Q: What does transition-state theory on optB88-vdW//r2SCAN+rVV10 (no better than guessing on published processes) give for the initial uptake of tricarbonyl(2,3-dimethylbutadiene)ruthenium with no inhibitor on bare TiN(100) versus amorphous Si3N4 with 4.3 NH2 and 4.3 NH per nm² (precursor at 10 Pa) (remark: r2SCAN+rVV10 missed its lab check on sticking probabilities; first steps on ideal surfaces, not a film's selectivity; one patch of a glass that a learned potential made; the slab has a lower form; this approach missed its lab check on selectivity; uptake on TiN(100) is rough)?
A: The log10 of the uptake rate on TiN(100) over that on Si3N4 (150 °C) is 14.2, the log10 of the uptake rate on TiN(100) over that on Si3N4 (250 °C) is 12.3 and the log10 of the uptake rate on TiN(100) over that on Si3N4 (350 °C) is 10.6.